Calculated properties

When the bimolecular gas-phase exchange SiH2I2 + TiCl4 → SiHClI2 + TiHCl3 is calculated with ωB97X-D3(BJ), the Si-H distance (reacting bond in the first reactant) is 1.48 Å, the Si-H Mayer bond order (reacting bond in the first reactant) is 0.94, the Hirshfeld charge on the Si in the first reactant is 0.24 e, the Ti-Cl distance (reacting bond in the second reactant) is 2.16 Å, the Ti-Cl Mayer bond order (reacting bond in the second reactant) is 1.20 and the Hirshfeld charge on the Ti in the second reactant is 0.42 e.

When the SiH3N(CH3)2 + PH3 → CH3N(CH3)SiH2PH2 + H2 protolysis transition state in the gas phase (on the singlet potential energy surface) is calculated with ωB97X-D3(BJ), the Si-H distance (breaking bond) is 1.67 Å, the Si-H Mayer bond order (breaking bond) is 0.50, the H-P distance (breaking bond) is 1.79 Å, the H-P Mayer bond order (breaking bond) is 0.39, the Si-P distance (forming bond) is 2.45 Å and the Si-P Mayer bond order (forming bond) is 0.66.

When the second transition state in the aqueous cleavage of the Si-H bond of SiH(OH)2-H by F⁻ (3 further explicit waters, etchant at 1 mol/L, associative path; at this point: Si-H breaks) is calculated with B3LYP-D4/C-PCM, the Si-H distance (bond to the leaving group) is 2.429 Å and the magnitude of the imaginary frequency is 356 cm-1.

When the first intermediate in the aqueous oxidation of the Si-H bond of SiH(SiH3)(OH)-H (a cluster model of silicon) by peracetic acid (3 further explicit waters, etchant at 1 mol/L, multistep oxidation; at this point: adduct) is calculated with B3LYP-D4/C-PCM, the Si-H distance (bond to the leaving group) is 1.547 Å.

We ran ωB97X-D3(BJ) on the transition state for the gas-phase ligand-exchange reaction SiH2I2 + SiF4 → SiHFI2 + SiHF3 (on the singlet potential energy surface) and found that its Si-H distance (breaking bond) is 1.69 Å, its Si-H Mayer bond order (breaking bond) is 0.43, its Si-F distance (breaking bond) is 1.81 Å, its Si-F Mayer bond order (breaking bond) is 0.61, its Si-F distance (forming bond) is 1.82 Å and its Si-F Mayer bond order (forming bond) is 0.61.

When the first intermediate in the aqueous cleavage of the Si-H bond of Si(SiH3)3-H (a cluster model of silicon) by OH⁻ (2 further explicit waters, etchant at 1 mol/L, associative path; at this point: adduct) is calculated with B3LYP-D4/C-PCM, the Si-H distance (bond to the leaving group) is 1.498 Å, the Si-O distance (new bond) is 1.847 Å and the angle between the new bond and the bond to the leaving group is 92 degrees.

When the second transition state in the aqueous cleavage of the Si-H bond of Si(SiH3)3-H (a cluster model of silicon) by HF2⁻ (2 further explicit waters, etchant at 1 mol/L, associative path; at this point: Si-H breaks and H transfer) is calculated with B3LYP-D4/C-PCM, the Si-H distance (bond to the leaving group) is 1.631 Å and the magnitude of the imaginary frequency is 202 cm-1.

When the reactant complex of the gas-phase ligand exchange SiH(N(CH3)2)3 + AlCl3 → SiCl(N(CH3)2)3 + AlHCl2 (2S+1 = 1) is calculated with ωB97X-D3(BJ), the Si-H distance (bond that the reaction breaks) is 1.47 Å, the Si-H Mayer bond order (bond that the reaction breaks) is 1.00, the Al-Cl distance (bond that the reaction breaks) is 2.12 Å, the Al-Cl Mayer bond order (bond that the reaction breaks) is 1.09, the Si-Cl distance (bond that the reaction forms) is 3.58 Å and the Si-Cl Mayer bond order (bond that the reaction forms) is 0.04.

We ran B3LYP-D4/C-PCM on the first transition state in the aqueous cleavage of the Si-H bond of Si(OSiH3)2(SiH3)-H (a cluster model of silicon's native oxide) by OH⁻ with N(CH3)4⁺ (3 further explicit waters, etchant at 1 mol/L, its parts already together, associative path; at this point: Si-O forms and H transfer) and found that its Si-H distance (bond to the leaving group) is 1.477 Å, its magnitude of the imaginary frequency is 742 cm-1, its Si-O distance (forming bond) is 2.645 Å and its angle between the forming bond and the bond to the leaving group is 71 degrees.

When the gas-phase ligand exchange SiH3N(CH3)2 + Si(CH3)3(N(CH3)2) → SiH2(N(CH3)2)2 + SiH(CH3)3 is calculated with ωB97X-D3(BJ), the Si-H distance (reacting bond in the first reactant) is 1.49 Å, the Si-H Mayer bond order (reacting bond in the first reactant) is 0.95, the Hirshfeld charge on the Si in the first reactant is 0.34 e, the Si-N distance (reacting bond in the second reactant) is 1.74 Å, the Si-N Mayer bond order (reacting bond in the second reactant) is 1.07 and the Hirshfeld charge on the Si in the second reactant is 0.41 e.

We ran B3LYP-D4/C-PCM on the third transition state in the aqueous cleavage of the Si-H bond of SiH(NH2)2-H (a cluster model of hydrogen-rich nitride or polysilazane) by OH⁻ (3 further explicit waters, etchant at 1 mol/L, associative path; at this point: H transfer) and found that its Si-H distance (bond to the leaving group) is 3.425 Å and its magnitude of the imaginary frequency is 1267 cm-1.

When the second transition state in the aqueous oxidation of the Si-H bond of SiH(GeH3)2-H (a cluster model of SiGe) by H2O2 with NH3 (3 further explicit waters, etchant at 1 mol/L, its parts already together, multistep oxidation; at this point: H-O forms, Si-H breaks and O-O breaks) is calculated with B3LYP-D4/C-PCM, the Si-H distance (bond to the leaving group) is 1.611 Å and the magnitude of the imaginary frequency is 648 cm-1.